MACE-MPA-0 (machine-learned potential) run on copper zinc titanium oxide CuZnTi2O6 (space group No. 146) finished: enthalpy of formation = -2.30 eV per atom
DFT-PBE run on MgPbO2 (space group P4mm) (remark: doubtful: it includes the strain energy of another functional's geometry) finished: enthalpy of formation = -1.64 eV per atom